DFT results

formula, space group, case, theory, remark, result
Sn3Se4S2, -, "sheet, -1% uniaxial strain in its plane, at right angles to a shortest lattice vector", r²SCAN, -, orientationally averaged effective hole mass (harmonic average) 0.409 m0; strain energy Es 0.914 meV per atom; uniaxial membrane stress (negative in compression) -0.695 N/m
TiSiC2, P3m1, -, r²SCAN, -, orientationally averaged effective hole mass (harmonic average) 0.392 m0
Hg2ZnTe3, C2, -, PBE+D3(BJ), doubtful: the gap is so narrow that the bands may be inverted, orientationally averaged effective hole mass (harmonic average) 0.447 m0
LiBiHf2O6, C2/m, -, PW91, -, orientationally averaged effective hole mass (harmonic average) 2.117 m0
Ba2SrTi3O9, Amm2, -, GGA-PBEsol, doubtful, orientationally averaged effective hole mass (harmonic average) 1.186 m0
SrPbTiSnO6, P4mm, -, revTPSS, doubtful, orientationally averaged effective hole mass (harmonic average) 1.367 m0
ScTaO4, P-4m2, on the lattice of YTaO4, GGA-PBE, doubtful, orientationally averaged effective hole mass (harmonic average) 1.781 m0
Pb2MgSe2Te, P-3m1, -, vdW-DF-C09, -, orientationally averaged effective hole mass (harmonic average) 0.211 m0